Calculated properties

- individual W atom on the (0001) surface of Os: r²SCAN+rVV10 d_min(adatom–Os) at the saddle point of the lowest-energy hopping path 2.32 Å, vertical distance above the clean surface's outermost atom at the saddle of the minimum-barrier hop 1.79 Å, Bader charge at the saddle point of the lowest-barrier hop 0.52 e, abs(m_s) of the adatom from Hirshfeld partitioning, saddle point of the lowest-barrier hop 0.00 Bohr magnetons